Computed values

Compound	System	Method	Remark	Result
bare cubic TaN(100), distorted	bis(ethylcyclopentadienyl)ruthenium adsorbed, 1.54 nm² cell, gas at 10 Pa	transition-state theory on rev-vdW-DF2//r²SCAN+rVV10	not checked against measurements; a structure isn't fully relaxed; its electronic state is in doubt; the ideal slab's distortion is peculiar to this cell	log10(equilibrium coverage) of the molecularly adsorbed species at 250 °C, as a fraction of sites and with reactions neglected -5.5
clean tungsten (110) surface	tetrakis(dimethylamido)zirconium adsorbed on a full inhibitor layer of aniline (bound by aniline → C6H6N* + ½ H2; 2.7 per nm²), less one molecule per cell,, 1.48 nm² cell, gas at 10 Pa	transition-state theory on r²SCAN+rVV10	not checked against measurements; its electronic state is in doubt; with estimated vibrations	log10(equilibrium coverage) of the molecularly adsorbed species at 250 °C, as a fraction of sites and with reactions neglected -5.9
amorphous Si3N4 with F and NH surface densities of 4.3 and 4.3 nm⁻², respectively	bis(cyclopentadienyl)ruthenium adsorbed, 1.16 nm² cell, gas at 10 Pa	transition-state theory on HSE06-D3(BJ)//r²SCAN+rVV10	not checked against measurements; one patch of a glass that a learned potential made; the slab has a lower form	log10(equilibrium coverage) of the molecularly adsorbed species at 250 °C, as a fraction of sites and with reactions neglected -5.9
a-HfO2 slab with 6.7 surface OH per nm²	tris(cyclopentadienyl)lanthanum adsorbed on a full inhibitor layer of aniline (bound by aniline + OH* → C6H6N* + H2O; 4.2 per nm²), less one molecule per cell,, 1.19 nm² cell, gas at 10 Pa	transition-state theory on rev-vdW-DF2//r²SCAN+rVV10	not checked against measurements; one patch of a glass that a learned potential made; with estimated vibrations	log10(equilibrium coverage) of the molecularly adsorbed species at 250 °C, as a fraction of sites and with reactions neglected -7.1
clean copper (111) surface	bis(cyclopentadienyl)dimethylhafnium adsorbed on a full inhibitor layer of acetylacetone (enol) (bound by Hacac → C5H7O2* + ½ H2; 2.7 per nm²), 1.48 nm² cell, gas at 10 Pa	transition-state theory on optB88-vdW//r²SCAN+rVV10	not checked against measurements; with estimated vibrations	log10(equilibrium coverage) of the molecularly adsorbed species at 250 °C, as a fraction of sites and with reactions neglected -6.5
TiN(111) + 1 ML O (next-layer N sites) + 1/3 ML H (on O)	tetrakis(dimethylamido)hafnium adsorbed on a full inhibitor layer of 3-hexyne (bound by hexyne + H* → C6H11*; 3.1 per nm²), 1.62 nm² cell, gas at 10 Pa	transition-state theory on optB88-vdW//r²SCAN+rVV10	not checked against measurements; with estimated vibrations	log10(equilibrium coverage) of the molecularly adsorbed species at 250 °C, as a fraction of sites and with reactions neglected -7.5
a-SiO2 slab with 4.1 surface OH per nm²	MoO2Cl2 adsorbed on a full inhibitor layer of benzoic acid (bound by PhCOOH + OH* → C7H5O2* + H2O; 3.4 per nm²), less one molecule per cell,, 1.45 nm² cell, gas at 10 Pa	transition-state theory on HSE06-D3(BJ)//r²SCAN+rVV10	not checked against measurements; one patch of a glass that a learned potential made; the slab has a lower form; with estimated vibrations	log10(equilibrium coverage) of the molecularly adsorbed species at 400 °C, as a fraction of sites and with reactions neglected -6.3
bare NiSi(010) slab cut from the Pnma cell with b as its shortest edge	(cyclopentadienyl)tris(dimethylamido)hafnium adsorbed, 1.13 nm² cell, gas at 10 Pa	transition-state theory on r²SCAN+rVV10	not checked against measurements; the slab has a lower form	log10(equilibrium coverage) of the molecularly adsorbed species at 250 °C, as a fraction of sites and with reactions neglected 0.0
a-Al2O3 slab with 7.2 surface OH per nm²	MoCl5 adsorbed on a full inhibitor layer of phenylphosphonic acid (bound by PhPO3H2 + OH* → PC6H6O3* + H2O; 3.6 per nm²), 1.11 nm² cell, gas at 10 Pa	transition-state theory on HSE06-D3(BJ)//r²SCAN+rVV10	not checked against measurements; one patch of a glass that a learned potential made; the slab has a lower form; with estimated vibrations	log10(equilibrium coverage) of the molecularly adsorbed species at 400 °C, as a fraction of sites and with reactions neglected -5.3
wurtzite-type CoO(0001) surface with a bridging OH coverage of 5.7 nm⁻² (model of the native oxide of Co)	MoO2Cl2 adsorbed on a full inhibitor layer of butylphosphonic acid (bound by BuPO3H2 → PC4H10O3* + H*; 2.8 per nm²), less one molecule per cell,, 1.40 nm² cell, gas at 10 Pa	transition-state theory on HSE06-D3(BJ)//r²SCAN+rVV10	not checked against measurements; with estimated vibrations	log10(equilibrium coverage) of the molecularly adsorbed species at 400 °C, as a fraction of sites and with reactions neglected 0.0
amorphous MoO3, OH coverage 4.1 nm⁻² (native MoOx model)	H2O adsorbed on a full inhibitor layer of bis(dimethylamino)dimethylsilane (bound by SiMe2(NMe2)2 + H* → SiC4H12N* + C2H7N; 2.0 per nm²), 1.46 nm² cell, gas at 10 Pa	transition-state theory on rev-vdW-DF2//r²SCAN+rVV10	r2SCAN+rVV10 missed its lab check on layers' densities and losses; one patch of a glass that a learned potential made	log10(equilibrium coverage) of the molecularly adsorbed species at 250 °C, as a fraction of sites and with reactions neglected -5.7
bare Ir(111)	MoCl5 adsorbed on a full inhibitor layer of (dimethylamino)trimethylsilane (bound by SiMe3(NMe2) → SiC5H14N* + ½ H2; 1.9 per nm²), less one molecule per cell,, 1.59 nm² cell, gas at 10 Pa	transition-state theory on rev-vdW-DF2//r²SCAN+rVV10	not checked against measurements; with estimated vibrations	log10(equilibrium coverage) of the molecularly adsorbed species at 400 °C, as a fraction of sites and with reactions neglected 0.0
hydroxyl-covered hexagonal La2O3(0001) (OH coverage 10.0 nm⁻²)	MoO2Cl2 adsorbed, 1.20 nm² cell, gas at 10 Pa	transition-state theory on optB88-vdW//r²SCAN+rVV10	not checked against measurements; includes a surface proton's move; the slab has a lower form; the surface has many forms, and lower ones may exist	log10(equilibrium coverage) of the molecularly adsorbed species at 250 °C, as a fraction of sites and with reactions neglected 0.0
a-Ta2O5 slab with 4.7 surface OH per nm²	tricarbonyl(trimethylenemethane)ruthenium adsorbed on a full inhibitor layer of butylphosphonic acid (bound by BuPO3H2 + OH* → PC4H10O3* + H2O; 4.7 per nm²), 1.27 nm² cell, gas at 10 Pa	transition-state theory on r²SCAN+rVV10	not checked against measurements; one patch of a glass that a learned potential made; the slab has a lower form; with estimated vibrations	log10(equilibrium coverage) of the molecularly adsorbed species at 250 °C, as a fraction of sites and with reactions neglected -9.2
clean molybdenum (110) surface	MoCl5 adsorbed on a full inhibitor layer of octylphosphonic acid (bound by OctPO3H2 → PC8H18O3* + ½ H2; 5.9 per nm²), less one molecule per cell,, 1.54 nm² cell, gas at 10 Pa	transition-state theory on optB88-vdW//r²SCAN+rVV10	not checked against measurements; each molecule is taken to wait as the bound ion; the adsorbed precursor is ionized, so this holds only at about one per cell; the reference layer relaxed to a lower form; with estimated vibrations	log10(equilibrium coverage) of the molecularly adsorbed species at 400 °C, as a fraction of sites and with reactions neglected -1.5
Si(100)-(2×1) surface with one NH2 and one H per dimer and all NH2 groups aligned on one side of the row	MoO2Cl2 adsorbed on a full inhibitor layer of butanethiol (bound by BuSH + NH2* → C4H9S* + NH3; 3.4 per nm²), less one molecule per cell,, 1.18 nm² cell, gas at 10 Pa	transition-state theory on rev-vdW-DF2//r²SCAN+rVV10	not checked against measurements; with estimated vibrations	log10(equilibrium coverage) of the molecularly adsorbed species at 400 °C, as a fraction of sites and with reactions neglected -4.5